DFT results

## NaCoO2 (sodium cobalt oxide) (Pmmn)
DFT-PBEsol results
E_form: -1.26 eV/atom

## Ta3AlC4 (Cmmm)
BLYP results
E_form: -0.46 eV/atom